Calculations on TaAlCo4Mo2 (P-4m2) with DFT (PBEsol) yield a volume of 12.6 Å^3/atom.

With PET-OMat-S (machine-learned potential), we obtain for Pt3Co4Ti (I4/mmm, #139) (at 9 gigapascals) a volume of 12.6 Å^3/atom.